Calculated properties

formula & symmetry & system & theory & remark & strain energy [meV atom⁻¹] \\
\hline
rocksalt zirconium mononitride & #225 & shear strain of +6.75% between the [001] and [110] directions & AM05 & doubtful & 18.82 \\